Calculations on an O atom (bonded to 2 In and 2 Zn; 2.74 Å from the defect) at an O vacancy (charge 0; the missing O was bonded to 1 In and 2 Ga; nearest metals Ga at 1.6 Å, Ga at 1.8 Å, In at 2.3 Å, Zn at 2.9 Å and Zn at 3.0 Å) in non-crystalline InGaZnO4 with LAK on r²SCAN geometries (remark: such values missed their lab check; a learned potential made the glass) yield a ¹⁷O QCC (C_Q) of -2.61 MHz.
With DFT-r2SCAN, we obtain for an O atom (bonded to 2 Ga and 2 Zn; 2.63 Å from the defect) at an O vacancy holding one H (charge +1; as H on metal; the missing O was bonded to 1 In, 1 Ga and 2 Zn; nearest metals Ga at 1.9 Å, Zn at 2.0 Å, Zn at 2.4 Å, In at 2.8 Å and Zn at 3.6 Å) in amorphous mixed oxide of indium, gallium and zinc in the atomic proportions 1:3:6 (remark: such values missed their lab check; a learned potential made the glass) a ¹⁷O QCC (C_Q) of -3.09 MHz and a η (EFG) of 0.63.
With HSE06 on r²SCAN geometries, we obtain for an O atom (bonded to 4 In; 3.32 Å from the defect) at interstitial H (charge +1; as a hydroxyl; nearest metals In at 2.6 Å, In at 2.7 Å, In at 2.8 Å, In at 2.9 Å and In at 3.1 Å) in amorphous In2O3 (remark: such values missed their lab check; a learned potential made the glass) a ¹⁷O QCC (C_Q) of -2.44 MHz.
Calculations on an O atom (bonded to 2 Ga and 2 Zn; 2.98 Å from the defect) at an O vacancy holding one H (charge -1; as H on metal; the missing O was bonded to 3 In and 1 Ga; nearest metals Ga at 1.6 Å, In at 2.2 Å, In at 2.4 Å, In at 2.5 Å and Ga at 3.4 Å) in amorphous mixed oxide of indium, gallium and zinc in the atomic proportions 2:1:2 with HSE06 on r²SCAN geometries (remark: such values missed their lab check; a learned potential made the glass; the structure isn't a minimum in HSE06; it may ionize in a larger cell; metals trap two of the electrons, and in HSE06 such forms are almost never as stable as charge +1) yield a ¹⁷O QCC (C_Q) of 2.49 MHz.
With LAK on r²SCAN geometries, we obtain for an O atom (bonded to 3 In and 1 Ga at 1.89 to 2.27 Å) in amorphous In-Ga oxide (In:Ga = 3:1) (defect-free, quenched sample 1) (remark: such values missed their lab check; a learned potential made the glass) a ¹⁷O QCC (C_Q) of 2.79 MHz.
With HSE06 on r²SCAN geometries, we obtain for an O atom (bonded to 2 In, 1 Ga and 1 Zn; 3.89 Å from the defect) at interstitial H (charge -1; as H on metal; nearest metals In at 1.8 Å, Zn at 2.0 Å, In at 2.8 Å, In at 2.9 Å and Ga at 2.9 Å) in amorphous In-Ga-Zn oxide (In:Ga:Zn = 2:1:1) (remark: such values missed their lab check; a learned potential made the glass; usually not the lowest form at this charge) a ¹⁷O QCC (C_Q) of 2.79 MHz.